Simulation summary

With a search for surface states (r²SCAN+rVV10), we obtain for Mg5Zn2AlSbTe7 (Pmm2) a calculated E$_g$(surface, semilocal) of 2.10 eV.

Calculations on Ca$_3$Pb$_4$Se$_7$ (R3, rhombohedral) with a search for surface states (r²SCAN+rVV10) yield a calculated E$_g$(surface, semilocal) of 1.89 eV.

With a search for surface states (r²SCAN+rVV10), we obtain for Ag$_2$BeSiSe$_2$S$_2$ (Pc, monoclinic) a calculated E$_g$(surface, semilocal) of 2.28 eV.

With a search for surface states (r²SCAN+rVV10), we obtain for Ag$_2$ZnBe$_3$Al$_2$Te$_8$ (P$\bar{4}$, tetragonal) (remark: may differ on a face or cut of like energy) a calculated E$_g$(surface, semilocal) of 1.56 eV.

Calculations on BeSiN$_2$ (P$\bar{4}$m2, tetragonal) with a search for surface states (r²SCAN) (remark: may differ on a face or cut of like energy) yield a calculated E$_g$(surface, semilocal) of 3.21 eV.

With a search for surface states (r²SCAN), we obtain for AgGaSi$_3$H$_2$Br$_2$Cl (C2/m, monoclinic) a calculated E$_g$(surface, semilocal) of 1.73 eV.

Calculations on MgBe$_2$Te$_3$ (Cc, monoclinic) with a search for surface states (r²SCAN+rVV10) (remark: may differ on a face or cut of like energy) yield a calculated E$_g$(surface, semilocal) of 2.65 eV.

With a search for surface states (r²SCAN), we obtain for ordered In$_{0.5}$Ga$_{0.5}$P (Pmc2$_1$, orthorhombic) (remark: may differ on a face or cut of like energy) a calculated E$_g$(surface, semilocal) of 1.31 eV.

With a search for surface states (r²SCAN+rVV10), we obtain for CdBeTe$_2$ (Cc, monoclinic) (remark: may differ on a face or cut of like energy) a calculated E$_g$(surface, semilocal) of 2.27 eV.

With a search for surface states (r²SCAN), we obtain for Mg2CdZn2S5 (P21) (remark: may differ on a face or cut of like energy) a calculated E$_g$(surface, semilocal) of 2.99 eV.

With a search for surface states (r²SCAN+rVV10), we obtain for ordered TlInSe$_{0.5}$S$_{1.5}$ (C2/c, monoclinic) a calculated E$_g$(surface, semilocal) of 1.70 eV.

Calculations on Sn(SO4)2 (Pa-3) with a search for surface states (r²SCAN) yield a calculated E$_g$(surface, semilocal) of 1.43 eV.

Calculations on chalcopyrite MgGeAs$_2$ with a search for surface states (r²SCAN) (remark: may differ on a face or cut of like energy) yield a calculated E$_g$(surface, semilocal) of 0.88 eV.